Computed values

* AlCp adsorbed on Al/Sc-terminated Al3Sc(111): RPBE//rev-vdW-DF2 (remark: the same calculation in rev-vdW-DF2 missed its lab check on binding energies) Gibbs free energy change on adsorption (harmonic) at 200 °C and 10 Pa -0.04 eV, Gibbs free energy change on adsorption (harmonic) at 300 °C and 10 Pa 0.19 eV, Gibbs free energy change on adsorption (harmonic) at 400 °C and 10 Pa 0.42 eV
* CH2C(O)CHCHCHCH on the (111) surface of rhodium: rev-vdW-DF2 net charge of the adsorbed species by Bader analysis -0.67 e, adsorption-induced work function shift Δφ for a surface area of 1.01 nm² per adsorbate -0.73 eV, ω_max of the adsorbate (harmonic) 3054 cm^-1
* the second transition state in the aqueous oxidation of the Si-H bond of SiH(GeH3)F-H (a cluster model of SiGe) by H2O2, 3 further explicit waters, etchant at 1 mol/L, multistep oxidation; at this point: H-O forms, Si-H breaks and O-O breaks: B3LYP-D4/C-PCM r(Si–H_leaving) 1.560 Å, absolute value of the imaginary frequency 626 cm^-1
* gas-phase dissociative ionization e⁻ + GeCl(OEt) → GeCl + OEt⁺ (rearranged) + 2 e⁻: CCSD(T)//ωB97X-D3(BJ) (remark: not checked against measurements) thermochemical threshold at 0 K 10.33 eV
* the reaction MoO2Br2* → MoOBr2* + O* on Mo(110) precovered with 7.1 CH3 per nm², 1.12 nm² cell: rev-vdW-DF2 (remark: this method missed its lab check on clean surfaces' barriers) energy barrier for the surface reaction from the adsorbed initial state 0.92 eV, energy of the activated complex relative to the reactant in the gas phase -2.16 eV, change in transition-state energy from the clean surface, with both energies relative to the gas 2.92 eV
* W (110), bare, reaction SiH(NMe2)3 → Si(NMe2)3* + H* (SiH(NMe2)3 = tris(dimethylamino)silane), supercell area of 1.13 nm²: r²SCAN+rVV10 (remark: not checked against measurements) reaction energy from the separated reactants to the adsorbed products -3.76 eV
* acetic acid adsorbed on amorphous SiO2 with 2.1 OSiMe3 and 2.1 OH per nm², coverage 0.69 per nm², reacted: C3H7O2 (with CH3 from the surface, on Si): rev-vdW-DF2//r²SCAN+rVV10 (remark: not checked against measurements; one small patch, and a learned potential made the glass; the surface is metastable, as it has a lower form; other products may be lower) reactive adsorption energy from the gas (negative if exothermic) -1.10 eV
* gaseous BCl3(OMe2): PBE0-D3(BJ) dipole moment of the molecule, μ 5.99 D, HOMO level -8.03 eV, calculated HOMO–LUMO gap 7.51 eV, zero-point vibrational correction 239.3 kJ/mol, absolute entropy at 298 K (standard state) 392 J/(mol K), harmonic wavenumber of the most intense infrared absorption 799 cm^-1
* the aqueous cleavage of the Si-O bond of Si(OH)2F-OSiH3 (a cluster model of SiO2) by H2F3⁻, 3 further explicit waters, etchant at 1 mol/L, associative path: r²SCAN-D4/SMD//B3LYP-D4 (remark: this method missed its lab check) Gibbs free energy of association of the separated reactants into the reactant complex at 25 °C -5.2 kJ/mol, G(TS1) − G(separated reactants) for Si–F formation at 25 °C 22.6 kJ/mol, ΔG(separated reactants → intermediate adduct) at 25 °C -2.3 kJ/mol, free energy of the second transition state (Si–O bond breaking and 2 hydrogen transfers) with respect to the isolated reactants at 25 °C 23.6 kJ/mol, free energy of the product complex with respect to the isolated reactants at 25 °C -2.4 kJ/mol
* wurtzite AlN with Dy on 25% of the cation sites, stress-free, one quasi-random Al36Dy12N48 cell: HSE06 (remark: this method missed its lab check; 4f levels left out) calculated E_gap (counting any defect levels) 4.1 eV
* gaseous SiCl3(NCO)⁺, doublet, cation of: trichloro(isocyanato)silane: ωB97X-D3(BJ) minimum center–ligand bond length r(Si–Cl) 1.972 Å, longest Si–Cl distance from the central atom to a ligand 2.033 Å, Si–N interatomic distance 1.776 Å, narrowest Cl–Si–Cl angle 114 deg, widest Cl–Si–Cl angle 116 deg, min ∠Cl-Si-N 87 deg
* PdSn [Pnma], r2SCAN structure, axes b < a < c: r²SCAN + spin-orbit coupling ballistic-limit conductance per cross-sectional area, current crossing the (111) plane 0.465 ×10¹⁵ S/m²
* low-density amorphous structure of InGaZnO4 at 5.53 grams per cubic centimetre, Ga atom (neighbours O at 1.79, 1.82, 1.88 and 1.90 Å; nearest metal In at 2.96 Å; 3.01 Å from the defect) at interstitial H (charge +1; as a hydroxyl; nearest metals In at 2.6 Å, Ga at 2.6 Å, In at 3.0 Å, Ga at 3.0 Å and Zn at 3.5 Å): LAK on r²SCAN geometries (remark: such values missed their lab check; a learned potential made the glass; includes a lasting rearrangement of the glass) ⁷¹Ga C_Q 22.2 MHz, electric field gradient asymmetry parameter 0.51
* amorphous indium gallium zinc oxide with an atomic ratio of In:Ga:Zn = 1:1:2, Zn atom (bonded to 4 O; 1.94 Å from the defect) at an O vacancy (charge +2; the missing O was bonded to 2 Ga and 1 Zn; nearest metals Ga at 1.7 Å, Zn at 1.9 Å, Ga at 1.9 Å, Zn at 3.3 Å and In at 3.3 Å): HSE06 on r²SCAN geometries (remark: such values missed their lab check; a learned potential made the glass; the structure isn't a minimum in HSE06; includes a lasting rearrangement of the glass) ⁶⁷Zn NQCC (C_Q) -16.4 MHz
* H2O on the (111) surface of nickel: optB88-vdW//rev-vdW-DF2 (remark: the same calculation in rev-vdW-DF2 missed its lab check on binding energies) Gibbs free energy change on adsorption (harmonic) at 200 °C and 10 Pa 0.57 eV, Gibbs free energy change on adsorption (harmonic) at 300 °C and 10 Pa 0.77 eV, Gibbs free energy change on adsorption (harmonic) at 400 °C and 10 Pa 0.97 eV
* C [Fd-3m], Ge on C's site, neutral, 1e20 defects/cm³: PBEsol (partly with r²SCAN force constants) + T-matrix and Boltzmann transport (remark: the same calculation in r2SCAN missed its lab check) lattice thermal conductivity at 300 K with defect scattering from the mass difference only 609 W/m·K, LTC at 300 K with the defect modelled solely by changes in interatomic force constants 1180 W/m·K
* Ir [Fm-3m], free-standing 0.65 nm diameter [100] nanowire, 9 atoms per repeat: RPBE on rescaled r²SCAN geometries (remark: this method missed its lab check on elements' work functions) work function 4.59 eV
* gas-phase dissociative electron attachment e⁻ + Al(C5Me5)Me2 → Al(C5Me5)Me⁻ (rearranged) + CH3: PBE0-D3(BJ)//ωB97X-D3(BJ) (remark: not checked against measurements) thermochemical threshold at 0 K 2.41 eV
* Si(100)-(2×1):H with one H per dimer atom, reaction Si-H* + TiBr4 → Si-TiBr3* + HBr, supercell area 1.18 nm², p_gas = 10 Pa: transition-state theory on optB88-vdW//r²SCAN+rVV10 (remark: r2SCAN+rVV10 missed its lab check on sticking probabilities; with estimated vibrations) log10 of the surface reaction rate constant relative to the adsorbed state, k in s⁻¹, T = 250 °C -3.3
* gaseous MoO3, name: molybdenum trioxide: B2GP-PLYP-D3(BJ)//ωB97X-D3(BJ) (remark: not checked against measurements; spin-contaminated) first vertical ionization energy 12.00 eV
* gaseous Al(MeCp)I2, 10 Pa in 100 Pa N2: unimolecular rate theory on PBE0-D3(BJ) (remark: the same calculation in ωB97M-V missed its lab check on main-group rates) log k upper limit (base 10, k in s⁻¹) for total one-step unimolecular decomposition at 100 °C -16.4, log k upper limit (base 10, k in s⁻¹) for total one-step unimolecular decomposition at 200 °C -10.3, log k upper limit (base 10, k in s⁻¹) for total one-step unimolecular decomposition at 300 °C -6.2, log k upper limit (base 10, k in s⁻¹) for total one-step unimolecular decomposition at 400 °C -3.4, conservative (lower-bound) decomposition temperature, total one-step unimolecular rate of 0.01 s⁻¹ 455 °C
* clean (110)-oriented RuAl surface, C atom (in C4H10AlO; bonded to H, O and 2 C) of reacted AlMe2(OiPr) (split into C4H10AlO (on Al and Ru) and CH3 (on Ru)), surface coverage 1.00 nm⁻²: RPBE ΔSCF on r²SCAN+rVV10 geometries (remark: not checked against measurements; other products may be lower) core-level C 1s binding-energy shift (relative to C bonded to H, O and 2 C in gaseous AlMe2(OiPr), after adding the adsorbate-free surface's work function) -0.63 eV
* Cu (111), bare, reaction iPrOH → C3H7O* + H* (by C-H scission; iPrOH = isopropanol), supercell area of 0.88 nm²: r²SCAN+rVV10 (remark: a structure isn't fully relaxed) d_TS(C–H) of the bond cleaved in the reaction 2.30 Å, lower bound for the imaginary normal-mode frequency of the first-order saddle point 95 cm^-1
* aqueous equilibrium [GaCl4]⁻ + Cl⁻ ⇌ [GaCl5]²⁻: r²SCAN-D4/SMD//B3LYP-D4 with 12 explicit outer waters (remark: the same calculation in ωB97M-V/SMD missed its lab check; the method's mean absolute error on like measurements is 1.9 log units; a species often fell apart among outer waters) log10 K_assoc at T = 25 °C -6.2
* aqueous [V(H2O)6]²⁺ ion, oct., spin mult. 4: B3LYP-D4/C-PCM with no outer waters vanadium–water bond length 2.156 Å
* β-trisilicon tetranitride [P6_3/m], B-C pair (B_Si–C_Si), charge 0, spin 1/2, about C1 symmetry, nucleus: N with 3 Si at 1.74 to 1.75 Å, 2.76 Å from the atom with the most spin: r²SCAN on HSE06 geometries ¹⁴N NQCC -1.85 MHz, ∫(ρ↑ − ρ↓) dV over the atom's Voronoi cell 0.075 electrons
* amorphous HfO2 film on amorphous InGaZnO4, O vacancy with added 2 F (charge +2; 0.9 Å into the amorphous HfO2 from the interface; nearest its centre are O at 0.8 Å, Hf at 1.8 Å and F at 1.9 Å) in a stack: PBEsol on HSE06 geometries (remark: atoms' shifts narrowly missed their lab check; one small model of the interface; includes a wider rearrangement of the stack; atoms move off their sites) initial-state contribution to the defect-induced O 1s binding-energy shift ΔE_B of an individual atom 4.0 Å from the defect center (algebraically higher of 2 distinct shifts at that distance) 0.18 eV, defect-induced In 3d BE shift in the initial-state approximation (one atom, 4.1 Å from the defect center) 0.02 eV, defect-induced O 1s BE shift in the initial-state approximation (one atom, 4.1 Å from the defect center) -0.18 eV, defect-induced O 1s BE shift in the initial-state approximation (one atom, 4.4 Å from the defect center) -0.03 eV, defect-induced O 1s BE shift in the initial-state approximation (one atom, 4.9 Å from the defect center) 0.34 eV, defect-induced O 1s BE shift in the initial-state approximation (one atom, 5.2 Å from the defect center) 0.24 eV
* Al substituting for Sc at the coincidence interface of Al3Sc(111) with Ta-terminated WC-type TaN(0001), ground-state site, one antisite per 0.87 nm² of interface, 1:4 surface-cell match, rotation angle 0°, TaN under -1.6% and -1.6% in-plane strain: r²SCAN (remark: an idealized interface, with no sites tried inside the TaN) Al antisite to nearest Ta separation 2.85 Å, nearest-neighbor Al-Al separation around the Al antisite 2.86 Å, Al antisite to nearest N separation 3.79 Å, V_Voronoi of the Al antisite atom 16.8 Å^3
* borosilicate glass with four B to 15 Si (modelled as Si30B8O72), reaction B-O + HF → B-F + H-O of one molecule with one B-O bond, at one 1.38 Å bond picked for a low product, with the attacked B bonded to 3 O, and the leaving O to 2 B at an angle of 130° to the bond: r²SCAN+rVV10 (remark: this method missed its lab check on reaction energies; the glass is a bond-switching model) reaction Gibbs energy at 25 °C and 1 bar partial pressure of each gas -0.54 eV, reaction Gibbs energy at 400 °C and 1 bar partial pressure of each gas 0.00 eV, reaction Gibbs energy at 900 °C and 1 bar partial pressure of each gas 0.68 eV
* one Y atom on free-standing graphene with a divacancy whose 4 rim atoms are replaced by O, where it lands, in a periodic sheet of 70 atoms: r²SCAN+rVV10 WF, atom side 4.34 eV
* porous organosilicate glass (SiCOH) with two methyl groups to three Si (modelled as Si27C18O45H54), one CH4 molecule, at one cell's bottleneck, centred 2.39 Å from the nearest atom of the undisturbed glass, closest contact H to O 2.29 Å, at the transition state: r²SCAN+rVV10 (remark: the glass is a bond-switching model; a lower path may be missing; the top is approximate, as no saddle converged) net charge of the molecule from Bader analysis -0.01 e, r_max (longest bond in the molecule) 1.093 Å, displacement of the most displaced atom of the amorphous host 1.25 Å, deformation energy of the glass 0.03 eV
* single gas-phase pair of neutral F and Cs atoms, lowest state found, classical two-body scattering using the repulsive portion of V(R), COM collision energy: scalar-relativistic Hartree-Fock (remark: not checked against measurements) diffusion cross section at 100 eV 3.33 Å², diffusion cross section at 300 eV 2.06 Å², diffusion cross section at 1000 eV 1.01 Å², diffusion cross section at 3000 eV 0.465 Å²